Calculated properties

Rb2TiO3 (space group Cmce, no. 64) | r2SCAN | mass density 3.71 g/cm^3 | E_hull (compound itself excluded from the hull) 6 meV atom⁻¹ | atomization energy per atom 5.07 eV atom⁻¹
Tl3HgCdTa3O14 (space group C2/c, no. 15) | PBEsol | calculated bandgap energy 0.64 eV